When a Ti_Zn center in ilmenite-type ZnTiO3 in R-3, No. 148 (in the growth regime where the defect forms most readily) is calculated with r2SCAN with HSE06 band edges (remark: further charges may be stable), the defect formation energy E^f for a mid-gap Fermi level is -1.42 eV.
We ran r2SCAN with HSE06 band edges on a S_As center in loellingite FeAs2 (in the growth regime where the defect forms most readily) (remark: further charges may be stable) and found that its defect formation energy E^f for a mid-gap Fermi level is 0.31 eV.
When B vacancy in BaBi2B4O10 in P21/c (site 4e at 0.2 0.13 0.66, in the growth that favours it most) is calculated with r2SCAN with HSE06 band edges (remark: further charges may be stable), the defect formation energy E^f for a mid-gap Fermi level is 2.65 eV.
When a V_Pd center in BaPd(SO4)2 in C2/m, No. 12 (in the growth regime where the defect forms most readily) is calculated with r2SCAN with HSE06 band edges (remark: further charges may be stable), the defect formation energy E^f for a mid-gap Fermi level is 1.31 eV.
When a Cu_Be center in kesterite Cu2BeSnSe4 (in the growth regime where the defect forms most readily) is calculated with r2SCAN with HSE06 band edges (remark: further charges may be stable), the defect formation energy E^f for a mid-gap Fermi level is 0.21 eV.
We ran r2SCAN with HSE06 band edges on Sr vacancy in SrMoN3 in P1 (site 1a at 0.06 0.54 0.47, in equilibrium with the phases into which the crystal would decompose) (remark: further charges may be stable) and found that its defect formation energy E^f for a mid-gap Fermi level is 2.79 eV.
When a Sb_Sn center in Cu4CdZnSn2S8 in P-42m, No. 111 (Wyckoff position 1d (0.5, 0.5, 0), growth conditions most favorable for the defect) is calculated with r2SCAN with HSE06 band edges, the defect formation energy E^f for a mid-gap Fermi level is 0.84 eV.
When Se vacancy in Zn3Te2Se in Cc (in the growth that favours it most) is calculated with r2SCAN+rVV10 with HSE06 band edges, the defect formation energy E^f for a mid-gap Fermi level is 2.33 eV.
When a Ta_Ti center in rhombohedral BaTiO3 (in the growth regime where the defect forms most readily) is calculated with r2SCAN with HSE06 band edges (remark: further charges may be stable), the defect formation energy E^f for a mid-gap Fermi level is -1.37 eV.
We ran r2SCAN+rVV10 with HSE06 band edges on a N_S center in KTbS2 in R-3m, No. 166 (in the growth regime where the defect forms most readily) and found that its defect formation energy E^f for a mid-gap Fermi level is 1.49 eV.
When Al on Zn's site in Ag2CdZn3Ga2S8 in P1 (site 1a at 0.99 0.5 0.76, in the growth that favours it most) is calculated with r2SCAN with HSE06 band edges, the defect formation energy E^f for a mid-gap Fermi level is 0.10 eV.
We ran r2SCAN with HSE06 band edges on a Zn_In center in In(SeO3)(OH) in P-1, No. 2 (2i site, fractional coordinates 0.31, 0.69, 0.49, growth regime where this defect forms most readily) (remark: further charges may be stable) and found that its defect formation energy E^f for a mid-gap Fermi level is 0.50 eV.